Within r²SCAN ΔSCF, an O atom (of a hydroxyl; neighbours In at 2.19 Å (which has 6 O), In at 2.20 Å (5 O), In at 2.29 Å (5 O); H at 0.997 Å; 1.0 Å from the defect) at interstitial H (charge +1; as a hydroxyl; nearest metals In at 2.5 Å, In at 2.7 Å, In at 2.7 Å, Zn at 2.7 Å and Ga at 2.7 Å) in a-InGaZnO4 (cooling rate 3 K/ps) (remark: a learned potential made the glass; without the cell's charged background, about 0.2 eV higher per unit of positive charge) is found to have a core-level O 1s binding-energy shift (relative to its element's mean in the defect-free film) of 1.60 eV.